Simulation summary

La2MgPtO6 (space group P21/c), Mg vacancy by r2SCAN with HSE06 band edges (remark: further charges may be stable) => (−1/−2) level relative to the valence band maximum 0.70 eV, (−1/−2) level's depth below the conduction band minimum 3.20 eV
B4 ZnO, vanadium replacing Zn by r2SCAN with HSE06 band edges (remark: further charges may be stable) => (+3/+2) level relative to the valence band maximum 1.02 eV, (+3/+2) level's depth below the conduction band minimum 1.51 eV, (+2/+1) level relative to the valence band maximum 1.61 eV, (+2/+1) level's depth below the conduction band minimum 0.92 eV